HSE06 hybrid DFT predicts that tetragonal NaLi2SeCl (I4mm) has a calculated smallest valence-to-conduction band gap at the same k-point of 3.694 eV.
r2SCAN meta-GGA gives monoclinic HgPtCl6 (C2/m) a calculated smallest valence-to-conduction band gap at the same k-point of 1.614 eV.